Computed values

At the r2SCAN+rVV10 level, H2K2S3Sn in #1 shows a volume of 23.6 Å³ per atom.

At the r2SCAN+rVV10 level, BaITe in #14 shows a volume of 39.3 Å³ per atom.

According to r2SCAN+rVV10, MgSe4Tl2 in #82 has a volume of 28.9 Å³ per atom.

According to r2SCAN+rVV10, AuH2Hg2K in #71 has a volume of 21.8 Å³ per atom.